compound; symmetry; case; functional; result
Fe3CoB4; Pm; P substituting for B (site 3 of 4), 25% P; DFT (r2SCAN); "average DOS within approximately ±0.4 eV of the Fermi level 0.597 states/eV per atom; spin polarisation near the Fermi level -28.96 %; net spin magnetic moment per cell 4.75 μ_B; maximum local spin moment 1.834 μ_B"
InGaNAs; R3m, No. 160; neutral native N interstitial, 28-atom supercell, -1% in-plane biaxial strain, (0001)-oriented in the ordered crystal's frame; DFT-PBE; average DOS within approximately ±0.4 eV of the Fermi level 0.166 states/eV per atom
TaWC; P3m1, No. 156; -; DFT-PBEsol; average DOS within approximately ±0.4 eV of the Fermi level 0.342 states/eV per atom
YAuCu4; F-43m; -; vdW-DF-cx; average DOS within approximately ±0.4 eV of the Fermi level 0.485 states/eV per atom